Simulation summary

[TASK on r²SCAN+rVV10 geometries] shorted metal-ferroelectric-metal structure of Pca2_1 Hf0.5Zr0.5O2(001) with N-terminated TiN(111) as top and bottom electrodes, 8 cation planes thick, ordered alloy, rock-salt TiN strained to fit the film, abrupt single-domain model, polarization counted from cubic fluorite, with 1/2 O added and 1/2 H added for each outermost cation at its top interface, polarized away from the top interface (remark: the same calculation in HSE06 missed its lab check; an electrode reconstructed): n-type Schottky barrier with polarisation pointing away from the interface = 3.77 eV, conduction-band offset from the electrode Fermi level (P toward the interface) = 4.93 eV, Φ_p (P pointing away from the interface) = 1.62 eV, hole Schottky barrier height with polarization pointing toward the interface = 0.46 eV